formula & symmetry & theory & result \\
\hline
In2Zn2Sr & I4/mmm, No. 139 & r²SCAN & reflectance (450 nm) 56 %; reflectance (550 nm) 58 %; reflectance (633 nm) 56 %; reflectance (650 nm) 55 % \\
NiFeP2O8 & R3, No. 146 & r2SCAN+U shifted to the HSE06 gap & calculated onset above band gap 0.02 eV; onset of direct absorption at 10 per μm 1.58 eV; direct absorption at 589 nm 28 per μm; efficiency of an ideal solar cell 0.5 μm thick by direct absorption 32.6 % \\
Li2CsSbS4 & I-42m, No. 121 & HSE06 & calculated least direct gap 3.37 eV; calculated band gap with spin-orbit coupling 3.22 eV; calculated least direct gap with spin-orbit coupling 3.36 eV \\
NaCuScTe3 & P21/m & r2SCAN+rVV10 & mean Bader charge (Na) 0.86 e; mean Bader charge (Cu) 0.17 e; mean Bader charge (Sc) 1.67 e; mean Bader charge (Te) -0.90 e \\
MgZr3Pd12 & P4/mmm & r²SCAN & bulk modulus 171 GPa \\
AlInCa2F8 & P2/m, No. 10 & r²SCAN & electrons per atom (filled shells, F 2p) 5.7; band centre from the valence band top (filled shells, F 2p) -5.24 eV \\
V2CrAs4 & C2/m & r²SCAN & mean Bader charge (V) 1.16 e; mean Bader charge (Cr) 0.94 e; mean Bader charge (As) -0.82 e \\
GaRb4Br5 & I4, No. 79 & HSE06 & calculated band gap 4.38 eV \\
ZnCuLa & P-6m2, No. 187 & r²SCAN & absorption of a small sphere in water (400 to 700 nm) 29 μm²/μm³; absorption of a small sphere in water (700 to 1350 nm) 3.3 μm²/μm³ \\
HfKS2F & P2_1/m, No. 11 & r2SCAN shifted to the HSE06 gap & calculated onset above band gap 0.36 eV; onset of direct absorption at 10 per μm 3.19 eV; direct absorption at 589 nm 0.00 per μm; efficiency of an ideal solar cell 0.5 μm thick by direct absorption 3.6 % \\
Li2Sm2Ge3 & Cmcm & r²SCAN & bulk modulus 69 GPa \\
Cu3YLa & Cmcm, No. 63 & r²SCAN & volume 21.1 Å³ per atom \\
fcc plutonium & - & r²SCAN & formation energy 0.00 eV per atom \\
Li2La2Rh4B & I4/mmm & r²SCAN & plasma frequency 3.95 eV; rms Fermi velocity 6.82 ×10⁵ m/s; resistivity times mean free path 22.5 ×10⁻¹⁶ Ω m²; lowest plasma frequency 3.37 eV; highest plasma frequency 4.21 eV; resistivity times mean free path along best axis 20.0 ×10⁻¹⁶ Ω m² \\
Sc2ZnIn2 & Amm2 & r²SCAN & mean Bader basin volume (Sc) 13.4 Å³; mean Bader basin volume (Zn) 20.6 Å³; mean Bader basin volume (In) 28.4 Å³ \\
PuGdBr6 & C2, No. 5 & r2SCAN+rVV10 & magnetisation 0.081 T \\
ZrSc3O & P4/mmm, No. 123 & r²SCAN & elastic constant (C11) 92.9 GPa; elastic constant (C12) 70.9 GPa; elastic constant (C13) 80.6 GPa; elastic constant (C33) 139 GPa; elastic constant (C44) 70.3 GPa; elastic constant (C66) 68.8 GPa \\
AgCa2 & P-62m, No. 189 & r²SCAN & states at the Fermi level per eV per atom of its element (Ca 3d) 0.62; states at the Fermi level per eV per atom of its element (Ag 4d) 0.027 \\
K3AsBr6 & P21/c & r2SCAN+rVV10 shifted to the HSE06 gap & onset of direct absorption at 1 per μm 3.95 eV; calculated onset above band gap 0.08 eV; onset of direct absorption at 10 per μm 4.03 eV; direct absorption at 589 nm 0.00 per μm; efficiency of an ideal solar cell 0.5 μm thick by direct absorption 0.0 % \\
MnSb (manganese monoantimonide) & Pmma, No. 51 & r²SCAN & mean Bader basin volume (Mn) 14.0 Å³; mean Bader basin volume (Sb) 30.1 Å³ \\
ordered NiGe0.25Si0.75 & P2_1/m, No. 11 & r²SCAN & elastic constant (C11) 277 GPa; elastic constant (C12) 168 GPa; elastic constant (C13) 101 GPa; elastic constant (C22) 225 GPa; elastic constant (C23) 141 GPa; elastic constant (C33) 236 GPa \\
Mg3ZnCl8 & R-3m & r2SCAN+rVV10 & electron mass (in the ab plane) 0.46 m_e; electron mass (along c) 0.69 m_e \\
NiFe3Sn2(PO4)6 & R3 & r2SCAN+U & magnetic moment 0.06 μB per atom \\
AlPd2Ce & Pnma, No. 62 & r²SCAN & mean Bader basin volume (Ce) 20.6 Å³; mean Bader basin volume (Pd) 23.9 Å³; mean Bader basin volume (Al) 9.4 Å³ \\